Zn at the Σ3 (112) coherent twin (symmetric tilt about [1$\bar{1}$0]) in bcc W, substitutional at W site, 2.71 solute atoms/nm² by LAK + Landauer transport (remark: the same calculation in r2SCAN missed its lab check on pure metals' clean boundaries; the functionals differ widely on the added resistance; may not be converged) → specific resistance added to the clean boundary's 0.65 fΩ m², specific resistance 1.76 fΩ m², mean electron reflection probability 56.3 %, Landauer conductance per area 0.3200 ×10¹⁵ S/m²
Ru(dmpd) adsorbed on Ru(10-15) precovered with 13.3 O per nm², 1.35 nm² cell, dmpd: 2,4-dimethylpentadienyl by rev-vdW-DF2 (remark: the search may have missed a lower arrangement of the layer) → net Bader charge on the adsorbate 1.19 e, work function change on adsorption -1.64 eV, highest harmonic wavenumber of the adsorbate 3128 cm-1
amorphous In-Ga-Zn-O (In:Ga:Zn = 3:2:1), In atom (bonded to 5 O; 3.88 Å from the defect) at an O vacancy holding one H (charge -1; as H on metal; the missing O was bonded to 2 In and 2 Ga; nearest metals Ga at 1.6 Å, In at 2.1 Å, Ga at 2.2 Å, In at 2.8 Å and Zn at 3.4 Å) by HSE06 on r2SCAN geometries (remark: such values missed their lab check, which had only other elements; a learned potential made the glass; it may ionize in a larger cell; metals trap two of the electrons, and in HSE06 such forms are almost never as stable as charge +1) → quadrupole coupling C_Q of ¹¹⁵In 166 MHz
corundum (aluminium oxide), O monovacancy complexed with an O monovacancy, net magnetization 1 μB (q = -1), 0 μB (q = -2) by r2SCAN meta-GGA (remark: such values missed their lab check) → emission width at 0 K (hole capture at charge -2) 0.62 eV
CH3NC adsorbed on Ni-terminated δ-Ni2Si(100) (axes b < a < c) precovered with 15.3 Si per nm², 1.05 nm² cell by RPBE//rev-vdW-DF2 (remark: the same calculation in rev-vdW-DF2 missed its lab check on clean surfaces) → formation energy (against CH4(g), NH3(g) and H2(g)) 3.74 eV, change in adsorption energy from the clean surface (positive if weaker) 0.49 eV
H-doped MgZnO$_{2}$ (Pmc2₁), 3.12% H_O, 1.3×10²¹ cm⁻³, ordered alloy, periodic array of neutral dopants, site beside 2 Mg and 2 Zn, at the undoped r2SCAN lattice, a competing form, moved to the site beside 2 Mg and 2 Zn, site symmetry m by r2SCAN meta-GGA (remark: not checked against measurements) → energy relative to the preferred form with site symmetry m 0.05 eV, mean nearest-neighbor distance of H 2.061 Å, shortest nearest-neighbor distance of H 1.899 Å, longest nearest-neighbor distance of H 2.150 Å, displacement of H from the lattice site 0.14 Å
acid hydrolysis of the Si-O bond in Si(OH)$_{2}$F-OH by aqueous H$_{3}$O⁺, explicit solvation by 3 further H2O, 1 mol dm⁻³ etchant, by an associative mechanism by LC-ωPBE-D3(BJ)/SMD//B3LYP-D4 (remark: this method missed its lab check; probably too high, as the hydronium must stay beside the bond) → Gibbs energy of the reactant complex relative to the separated reactants (25 °C) 31.7 kJ/mol, Gibbs energy of the first intermediate relative to the separated reactants (adduct, 25 °C) 65.5 kJ/mol, Gibbs energy of the second intermediate relative to the separated reactants (adduct, 25 °C) 60.0 kJ/mol, Gibbs energy of the third intermediate relative to the separated reactants (adduct, 25 °C) 64.7 kJ/mol, Gibbs energy of the fourth transition state relative to the separated reactants (Si-O breaks, 25 °C) 68.4 kJ/mol, Gibbs energy of the product complex relative to the separated reactants (25 °C) 29.5 kJ/mol
Pd2Si (P-62m), Os migration by the vacancy mechanism, on Pd's site, paired with a vacancy of Pd by PBEsol on r2SCAN geometries (remark: not checked against measurements; activation energies built on it missed their lab check) → migration barrier (along [001]) 1.60 eV, upper bound on the migration barrier (in all three dimensions) 2.08 eV, top of the highest hop in which the guest moves (above the lowest guest-vacancy pair) 1.60 eV
amorphous In-Ga-Zn-O (In:Ga:Zn = 3:1:1), In atom (bonded to 5 O at 2.03 to 2.35 Å) (the lower in coupling of 2 such), quenched, defect-free, sample ID 7 by LAK on r2SCAN geometries (remark: such values missed their lab check, which had only other elements; a learned potential made the glass) → quadrupole coupling C_Q of ¹¹⁵In -247 MHz
(101)-oriented α-cristobalite SiO$_{2}$ with a single-silanol surface concentration of 4.9 × 10¹⁴ cm⁻², surface O atom (bonded to Si, and to N of the adsorbate; 0.1 Å above the adsorbate-free surface's top heavy atom) beside reacted atomic N (turned into NH (with H from the slab, on O)), adsorption density 0.61 nm⁻² by r2SCAN on r2SCAN+rVV10 geometries (remark: other products may be lower) → Bader charge of O (ground state) -0.94 e, Bader charge of O (with the core hole, counting its charge) -0.54 e, local spin moment of O (ground state) 0.16 μB, local spin moment of O (with the core hole) 0.05 μB
In$_{2}$O$_{3}$ (amorphous), O atom (bonded to 4 In; 3.40 Å from the defect) at interstitial H (charge -1; as a hydroxyl; nearest metals In at 2.6 Å, In at 2.7 Å, In at 2.7 Å, In at 2.9 Å and In at 3.5 Å) by r2SCAN meta-GGA (remark: not checked against measurements; a learned potential made the glass; it may ionize in a larger cell; metals trap two of the electrons, and in HSE06 such forms are almost never as stable as charge +1; includes a lasting rearrangement of the glass; without the cell's charged background, about 0.2 eV higher per unit of positive charge; with the core hole its sign may differ) → initial-state O 1s binding-energy shift (relative to its element's mean in the defect-free film) 0.18 eV, initial-state O 1s binding-energy shift (relative to the same atom without the defect) -0.05 eV
Si(100)-(2×1) passivated with one H per dimer atom (two per dimer), etch step Cl2(g) → Cl (held as an anion, near the surface but with no covalent bond to it) + Cl (on its neighbour Si), with the surface's Si-Si parted (the first reaction of Cl2 near the Si-Si back bond of (*Si)2(*SiH)SiCl), A = 1.18 nm² per surface cell by transition-state theory on HSE06-D3(BJ)//r2SCAN+rVV10 (remark: r2SCAN+rVV10 missed its lab check on barriers; a lower path may exist; a structure isn't fully relaxed; another bond may react more easily) → log10 of the rate of crossing the barrier in s⁻¹ (from the gas at 1 Torr, per free site, 25 °C) -6.6, log10 of the rate of crossing the barrier in s⁻¹ (from the gas at 1 Torr, per free site, 250 °C) -2.6, log10 of the rate of crossing the barrier in s⁻¹ (from the gas at 1 Torr, per free site, 600 °C) -0.3, log10 of the rate constant of crossing the barrier in s⁻¹ (from the adsorbed state, 25 °C) -1.4, log10 of the rate constant of crossing the barrier in s⁻¹ (from the adsorbed state, 250 °C) 4.4, log10 of the rate constant of crossing the barrier in s⁻¹ (from the adsorbed state, 600 °C) 7.5